r2SCAN gives NbV₂C₂ (R-3m, no. 166) an atomic volume of 11.1 Å^3/atom. r2SCAN predicts that Hf₂CS (R-3m, no. 166) (same cell size and shape as Hf₂CSe) has an intrinsic resistivity at 300 K of 56.1 μΩ cm.